Calculated properties

crystal, symmetry, case, theory, result, lab value
trigonal Mg₇BeSe₈, "P3m1, #156", -, DFT (r2SCAN), D_calc 3.375 g/cm³; mean nearest-neighbour (NN) spacing 2.465 angstrom; cell parameter a 8.294 angstrom; lattice constant c 6.696 angstrom; Mg–neighbour distance averaged over the 4 closest atoms 2.566 angstrom; Be–neighbour distance averaged over the 4 closest atoms 2.305 angstrom, -
pyrochlore yttrium hafnate, -, -, DFT (r2SCAN), D_calc 7.514 g/cm³; mean nearest-neighbour (NN) spacing 2.120 angstrom; cell parameter a 10.46 angstrom; ⟨d⟩ from the Y site to its 8 NNs 2.445 angstrom, -
tetragonal HfCuAl₂, "P4/mmm, #123", -, DFT (r2SCAN), D_calc 7.764 g/cm³; mean nearest-neighbour (NN) spacing 2.811 angstrom; cell parameter a 4.007 angstrom; lattice constant c 3.943 angstrom; ⟨d⟩ from the Cu site to its 12 NNs 2.818 angstrom, -
Sn2S3, C2/m, -, r²SCAN+rVV10, D_calc 4.612 g/cm³; mean nearest-neighbour (NN) spacing 2.542 angstrom; cell parameter a 15.58 angstrom; unit cell dimension b 3.781 angstrom; lattice constant c 9.229 angstrom; lattice parameter β (conventional cell) 117.9 °, "Sn2S3 (ottemannite, Pnma): density 4.87 g/cm³ (synthetic)"
CaGeP2O8, C2/m, -, hybrid DFT (HSE06), D_calc 3.594 g/cm³; mean nearest-neighbour (NN) spacing 1.619 angstrom; cell parameter a 7.797 angstrom; unit cell dimension b 5.100 angstrom; lattice constant c 7.038 angstrom; lattice parameter β (conventional cell) 92.13 °, -
cubic IrAg₇, "Fm-3m, #225", -1.5% isotropic strain within the (001) plane, DFT (r2SCAN), D_calc 11.85 g/cm³; mean nearest-neighbour (NN) spacing 2.828 angstrom; min. Ir–1NN distance 2.828 angstrom; maximum distance from Ir to its first-shell neighbors 2.881 angstrom; out-of-plane strain normal to (001) 2.194 %, -
Cu2SnGeP4, I-4, -, DFT (r2SCAN), D_calc 4.641 g/cm³; mean nearest-neighbour (NN) spacing 2.301 angstrom; cell parameter a 5.414 angstrom; lattice constant c 10.80 angstrom; ⟨d⟩ from the Ge site to its 4 NNs 2.345 angstrom, -
hexagonal Sr₂In₂PAs, "P-6m2, #187", -, DFT (r2SCAN), D_calc 4.944 g/cm³; mean nearest-neighbour (NN) spacing 2.979 angstrom; cell parameter a 4.712 angstrom; lattice constant c 8.923 angstrom; ⟨d⟩ from the In site to its 3 NNs 2.720 angstrom, -
tetragonal LiYSe₂, "P4/mmm, #123", -, hybrid DFT (HSE06), D_calc 4.611 g/cm³; mean nearest-neighbour (NN) spacing 2.762 angstrom; cell parameter a 4.068 angstrom; lattice constant c 5.524 angstrom; ⟨d⟩ from the Se site to its 6 NNs 2.838 angstrom, -
tetragonal ordered GaAs₀.₅P₀.₅, "P-4m2, #115", 4:4 superlattice, DFT (r2SCAN), D_calc 4.746 g/cm³; mean nearest-neighbour (NN) spacing 2.403 angstrom; cell parameter a 3.931 angstrom; lattice constant c 22.22 angstrom; P–neighbour distance averaged over the 4 closest atoms 2.379 angstrom; As–neighbour distance averaged over the 4 closest atoms 2.435 angstrom, -
monoclinic Re₃S₅Te, "Cm, #8", -, rVV10, D_calc 8.035 g/cm³; mean nearest-neighbour (NN) spacing 2.468 angstrom; cell parameter a 5.633 angstrom; lattice constant c 6.619 angstrom; lattice parameter β (conventional cell) 104.9 °; ⟨d⟩ from the Re site to its 6 NNs 2.494 angstrom, -
monoclinic ordered Mo₀.₅W₀.₅Pt₅, "C2/m, #12", -, DFT (r2SCAN), D_calc 20.19 g/cm³; mean nearest-neighbour (NN) spacing 2.721 angstrom; cell parameter a 7.835 angstrom; unit cell dimension b 7.939 angstrom; lattice constant c 6.216 angstrom; lattice parameter β (conventional cell) 108.4 °, -
tetragonal CuZr₃N₄, "I4/mmm, #139", -, DFT (r2SCAN), D_calc 6.955 g/cm³; mean nearest-neighbour (NN) spacing 2.223 angstrom; cell parameter a 4.492 angstrom; lattice constant c 9.309 angstrom; ⟨d⟩ from the Cu site to its 6 NNs 2.321 angstrom, -
rhombohedral vanadium diselenide (VSe₂), "R3m, #160", -, r²SCAN+D3(BJ), D_calc 5.699 g/cm³; mean nearest-neighbour (NN) spacing 2.488 angstrom; cell parameter a 3.330 angstrom; lattice constant c 19.02 angstrom; ⟨d⟩ from the Se site to its 3 NNs 2.488 angstrom, -
monoclinic ordered GeS₁.₅Te₀.₅, "Pm, #6", -, r²SCAN+D3(BJ), D_calc 4.594 g/cm³; mean nearest-neighbour (NN) spacing 2.443 angstrom; cell parameter a 6.225 angstrom; unit cell dimension b 3.403 angstrom; lattice constant c 6.298 angstrom; lattice parameter β (conventional cell) 90.12 °, -
TiNiGe, P-62m, -, DFT (r2SCAN), D_calc 7.240 g/cm³; mean nearest-neighbour (NN) spacing 2.459 angstrom; cell parameter a 6.208 angstrom; lattice constant c 3.695 angstrom; ⟨d⟩ from the Ni site to its 4 NNs 2.392 angstrom, "TiNiGe (NiTiSi type, Pnma): density 7.11 g/cm³ (293 K, X-ray density, X-ray diffraction)"